formula & system & functional & remark & result \\
\hline
bare GaAs(110) & Hf atom (in C6H18HfN3; bonded to 3 N, and to 2 As of the surface) of the adsorbed product of the step Hf(NMe2)4 → Hf(NMe2)3* + NMe2*, coverage 0.74 per nm² & r2SCAN on r2SCAN+rVV10 geometries & the product may have lower forms & net Bader charge of the hafnium atom in the ground state 2.18 e \\
bare RuAl(110) & Ta atom (in C8H24N4Ta; bonded to 4 N, and to 2 Ru and 2 Al of the surface) of reacted Ta(NMe2)5 (split into C8H24N4Ta (on Al and Ru), C2H5N (on Al and Ru) and H (on Ru)), coverage 1.00 per nm² & r2SCAN ΔSCF on r2SCAN+rVV10 geometries & its lab check passed, but had no case like this; its calibration, in a metal, may not carry over; other products may be lower; less sure for a transition metal in a compound & Ta 4f7/2 binding energy (referenced to the Fermi level, calibrated to one measured line) 23.96 eV \\